Compound, Functional, Distance between the Ti and I atoms of the reacting bond in the first reactant [Å], Mayer bond index for the Ti-I bond that reacts in the first reactant, Ti Hirshfeld charge (first reactant) [e], d(Si–H) of the reacting bond in the second reactant [Å], Mayer bond order in reactant 2 of the Si–H bond involved in the reaction, Hirshfeld atomic charge q(Si) in the second reactant [e]
the gas-phase ligand exchange TiH3I + SiH4 → TiH4 + SiH3I, ωB97X-D3(BJ), 2.51, 1.20, 0.46, 1.48, 0.96, 0.29